Calculated properties

* amorphous InGaZnO4 (a-InGaZnO4), O atom (neighbours Zn at 1.88 Å (which has 4 O), Zn at 1.98 Å (3 O), Zn at 2.04 Å (4 O), In at 2.49 Å (6 O); 2.61 Å from the defect) at an O vacancy holding one H (charge +1; as H on metal; the missing O was bonded to 1 In and 3 Zn; nearest metals Zn at 1.8 Å, Zn at 2.0 Å, In at 2.2 Å, Zn at 2.6 Å and Ga at 3.3 Å): HSE06 ΔSCF on r²SCAN geometries (remark: not checked against measurements; a learned potential made the glass; without the cell's charged background, about 0.2 eV higher per unit of positive charge) O 1s core-level binding energy shift relative to the O average in the defect-free film -0.23 eV
* CH2CH2I adsorbed on Mo(110) with a precoverage of 2.7 CH2CHCH2 nm⁻², simulation cell of 1.12 nm² in the surface plane: rev-vdW-DF2 (remark: this method missed its lab check on clean surfaces; an adsorbed state may be short-lived) shift in adsorption energy vs. the clean surface (positive if weaker) 0.04 eV
* layered hexagonal AlN doped with 8.33 cat% B, held flat, 0% biaxial strain relative to the wurtzite phase's (0001) plane, one Al44B4N48 SQS cell: r²SCAN+rVV10 (remark: not checked against measurements) energy relative to the wurtzite film 399.9 meV per formula unit
* an isolated pair of neutral Ir and Pb atoms, lowest electronic state found, relative to the separate atoms: scalar-relativistic PBE0 (remark: not checked against measurements; lacks spin-orbit coupling, which matters here) V(r = 1.2 Å) 154.7 eV, V(r = 1.3 Å) 100.3 eV, V(r = 1.4 Å) 64.82 eV, V(r = 1.5 Å) 40.90 eV, V(r = 1.6 Å) 25.22 eV, V(r = 1.8 Å) 8.259 eV
* gas-phase dissociation MoCl(NCMe)2⁺ → MoCl(NCMe)⁺ + MeCN, NCMe: acetonitrile: ωB97M-V//ωB97X-D3(BJ) (remark: not checked against measurements) dissociation energy at 0 K 2.00 eV
* zinc blende AlN co-doped with 16.7% Zn and 16.7% Si on the cation sites, relaxed lattice parameters and positions (zero stress), one Al32Zn8Si8N48 SQS, no configurational averaging: DFT (LDA) (remark: not checked against measurements) unit-cell edge length a 4.334 Å
* H-terminated Ge(001)-(2×1), reaction BCl3(g) + H* → BCl2* + HCl(g) (exchange with a surface group; the two bonds swap partners) at a surface Ge atom, 2.56 nm² slab cell: r²SCAN+rVV10 (remark: not checked against measurements) transition-state energy relative to the adsorbed state 1.35 eV, ΔETS with reactants at infinite separation as reference 1.05 eV, energy barrier of the reverse surface reaction, from adsorbed products 0.75 eV, overall activation energy, largest rise from any state to a later one, with desorption included 1.35 eV
* substrate-free HfO2 film 7 cation layers thick, cut parallel to the (001) plane of the monoclinic P21/c crystal, no adsorbates: PBEsol on r²SCAN+rVV10 geometries (remark: not checked against measurements) E_surf (mean of both faces) 1.70 J m⁻², E_rel (reference: bulk monoclinic P21/c) 400.2 meV per cation, absolute value of the vacuum-level discontinuity across the film 0.02 eV
* the gas-phase reaction Ta(NEt2)5 + HF → TaF(NEt2)4 + HNEt2: transition-state theory on ωB97M(2)//PBE0-D3(BJ) (remark: not checked against measurements; the barrier from the reactants' complex may be much higher) log10 of the pseudo-first-order rate coefficient (s⁻¹) at 200 °C under 100 Pa of the co-reactant 1.8, log10 of the pseudo-first-order rate coefficient (s⁻¹) at 300 °C under 100 Pa of the co-reactant 1.9, log10 of the pseudo-first-order rate coefficient (s⁻¹) at 400 °C under 100 Pa of the co-reactant 1.9
* a-InGaZnO (In:Ga:Zn = 2:3:1), O atom (bonded to 2 In and 2 Zn; 3.64 Å from the defect) at interstitial H (charge -1; as H on metal; nearest metals Ga at 1.6 Å, In at 2.2 Å, Ga at 3.0 Å, Zn at 3.0 Å and Ga at 3.3 Å): DFT-r2SCAN (remark: not checked against measurements; a learned potential made the glass; usually not the lowest form at this charge; includes a lasting rearrangement of the glass; without the cell's charged background, about 0.2 eV higher per unit of positive charge; with the core hole its sign may differ) O 1s binding energy shift without final-state effects, relative to the O average in the defect-free film 0.41 eV, initial-state O 1s core-level shift (CLS) from the same atom's binding energy in the pristine structure 0.08 eV
* polar orthorhombic (Pca21) HfO2 with Si on 6.25% of the cation sites, with the dopants filling adjacent cation planes in turn, normal to the polar phase's b axis, stress-free, Hf30Si2O64 cell, uniform polarization reversal with oxygen crossing the cation planes, through Pbcm: DFT-r2SCAN (remark: not checked against measurements) polarisation switching barrier 255.9 meV per formula unit, energy difference between the reversed and initial states at fixed dopant positions 37.6 meV per formula unit, spontaneous polarisation along c, taken as half the switched charge 83.9 μC/cm²
* solid Ga2(C7H17N2O)2(Me)4 (C7H17N2O has SMILES CN(C)CC([O-])CN(C)C), molecular crystal, space group P-1, 1 formula unit per primitive cell, hypothetical packing copied from the In analogue, an ordered model of a disordered crystal: rev-vdW-DF2 density ρ 1.349 g/cm3
* removal of one fluorine atom from an isolated TiF3(NH3) molecule to leave TiF2(NH3): CCSD(T)//ωB97X-D3(BJ) (remark: not checked against measurements) BDE(0 K) 6.28 eV
* non-crystalline SiO2 with 4.1 surface OH groups per square nanometer, reaction [C2H2N3]* + Ru(tmm)(CO)3 → [C2H2N3]Ru(tmm)(CO)2* + CO (Ru(tmm)(CO)3 = tricarbonyl(trimethylenemethane)ruthenium) at a full inhibitor layer of 1,2,4-triazole (bound by triazole + OH* → C2H2N3* + H2O; 3.4 per nm²), lateral cell area: 1.45 nm²: r²SCAN+rVV10 (remark: not checked against measurements; one patch of a glass that a learned potential made; the slab has a lower form) energy change of reaction from isolated reactants to adsorbed products 0.42 eV, reaction energy from the separated reactants to the separated products 0.58 eV
* elemental ruthenium (Ru), at the r2SCAN equilibrium geometry: PBEsol + Boltzmann transport with a constant mean free path (remark: the same calculation in r2SCAN missed its lab check) apparent Hall density at T = 295 K based on the magnitude of the average RH 24.9 ×10²² cm⁻³, carrier Hall mobility normalised to a mean free path of 1 nm at 295 K 0.541 cm²/(V s)
* Al(CH3)Cl2 dissociation into AlCl2 and CH3 on the Al-terminated (110) surface of γ-TiAl: rev-vdW-DF2 (remark: this method puts whole depositions too far uphill) reaction energy at infinite separation of the adsorbed species 0.34 eV
* SiF2(SH) + F⁻ channel of DEA to gaseous SiF3(SH): PBE0-D3(BJ)//ωB97X-D3(BJ) (remark: not checked against measurements) thermochemical reaction threshold ΔE(0 K) 3.36 eV
* the gas-phase ligand exchange Si(OCH3)4 + Si2H6 → SiH(OCH3)3 + CH3OSiH2SiH3: CCSD(T)//ωB97X-D3(BJ) (remark: not checked against measurements) ΔHr(T = 298 K) 43.5 kJ mol⁻¹
* regular O site near the interface between amorphous InGaZnO4 and amorphous HfO2 on top of it, 0.0 Å into the amorphous HfO2 from interface 1, total charge +1, reaction: O-H → H on another O, sought towards the channel's middle: DFT-HSE06 (remark: one path at one site in one model; may include a change elsewhere in the stack; not checked against measurements) Ea,fwd 0.37 eV, reverse activation energy 0.31 eV, reaction energy (negative = exothermic) 0.06 eV
* rhombohedral aluminium trifluoride, Cl interstitial (Cl_i): r²SCAN with HSE06 band edges (remark: a lower state may be missing; the carriers may be the host's own; a charge may not be stable; the guest may have taken a host atom's site) most positive thermodynamically stable charge state 3 e
* a-InGaZnO (In:Ga:Zn = 4:1:1), O atom (bonded to 4 In; to 3 In without the defect; 3.07 Å from the defect) at an O vacancy holding two H (charge 0; as two H on metals; the missing O was bonded to 2 In, 1 Ga and 1 Zn; nearest metals Ga at 2.0 Å, In at 2.4 Å, Zn at 2.4 Å, In at 2.5 Å and In at 3.2 Å): DFT-r2SCAN (remark: such values missed their lab check; a learned potential made the glass) ¹⁷O quadrupole coupling constant (C_Q) 5.36 MHz, electric field gradient asymmetry parameter 0.48
* gas-phase reaction Zn(C2H5)(dmap) → ZnH(C2H5) + CH3N(CH3)CH2C(CH3)O, dmap: 1-dimethylamino-2-propoxide: RPBE//PBE0-D3(BJ) (remark: not checked against measurements) ΔHr(T = 298 K) 82.7 kJ mol⁻¹
* gaseous cyclohexene, C atom (bonded to H and 2 C; one of 2 alike), in the isolated-molecule limit: RPBE ΔSCF on r²SCAN+rVV10 geometries C 1s CEBE (vs. vacuum, calibrated to one measured line) 289.93 eV, ΔBE(C 1s) vs. gas-phase CH4 (reference C bonded to 4 H) -0.92 eV
* clean (110) facet of W, triisobutylaluminium adsorbed, lateral cell area: 1.48 nm²: r²SCAN+rVV10 Δμz of the cell on adsorption, with z along the outward normal and positive meaning positive end outward 0.89 e Å, Φ(with adsorbate) − Φ(without adsorbate) -1.07 eV, zero-point energy (ZPE) contribution to the adsorption energy -0.11 eV, entropy change on adsorption (harmonic approximation, 250 °C, 1 bar) -253 J/(mol K)
* clean (100)-oriented TiN surface, C atom (bonded to H, O and 2 C) of intact adsorbed iPrOH, surface concentration Γ = 0.86 nm⁻²: r²SCAN ΔSCF on r²SCAN+rVV10 geometries (remark: its lab check passed, but had no case like this; the hole is probably overscreened in this small cell) C 1s binding energy (referenced to the Fermi level, calibrated to one measured line) 288.08 eV
* gas-phase oxidative addition Ru(cod)(CO)2 + NH3 → RuH(NH2)(cod)(CO)2, cod: 1,5-cyclooctadiene: PBE0-D3(BJ)//ωB97X-D3(BJ) (remark: the same calculation in ωB97M-V missed its lab check on activation energies) enthalpy of activation at 298 K (singlet pathway, from separated reactants) 80.9 kJ mol⁻¹
* CH3CH* -> CH3C* + H* on PtSi(011) with Si termination, in the b < a < c setting: r²SCAN+rVV10//rev-vdW-DF2 (remark: the same calculation in rev-vdW-DF2 missed its lab check) activation energy from the adsorbed reactant 1.64 eV
* Ge–O bond cleavage in Ge(OH)3-OGe(OH)3 (a cluster model of GeO2) by aqueous NH2OH attacking through its O atom, microsolvated by 3 extra waters, 1 mol/L etchant, associative route: ωB97M-V/SMD//B3LYP-D4 (remark: this method missed its lab check) reactant complex (RC) electronic energy relative to infinitely separated reactants -66.8 kJ mol⁻¹, relative electronic energy of TS1 (Ge–O bond forming, separated reactants = 0) -41.2 kJ mol⁻¹, electronic energy of the first intermediate (adduct) relative to the separated reactants -74.4 kJ mol⁻¹, electronic energy ΔE of the second TS (transfer of H) measured from the separated reactants -17.5 kJ mol⁻¹, electronic energy of the adduct intermediate IM2 with respect to the separated reactants -25.8 kJ mol⁻¹, ΔE(TS3, Ge–O cleavage) relative to isolated reactants -24.6 kJ mol⁻¹
* BN in F-43m, interstitial Mg, charge +2: DFT-HSE06 (remark: from a small supercell, whose images affect the defect strongly) onsite force constant Φii of the magnesium atom along any direction 49.7 eV/Å²
* Ru dissolved interstitially in a-SiCN:H with 39% H, charge -1 e, most stable site in each amorphous cell, cell-averaged: DFT-r2SCAN (remark: this method missed its lab check; the glass is a bond-switching model) NN distance around Ru 1.78 Å
* SOF3 + F⁻ channel of DEA to gaseous SOF4: ωB97M-V//ωB97X-D3(BJ) (remark: not checked against measurements) thermochemical reaction threshold ΔE(0 K) 0.35 eV
* the gas-phase dissociation CF3CH=CHF → CF3CHCH + F, parent molecule: (E)-1,3,3,3-tetrafluoropropene: B2GP-PLYP-D3(BJ)//ωB97X-D3(BJ) (remark: not checked against measurements) BDE(0 K) 5.28 eV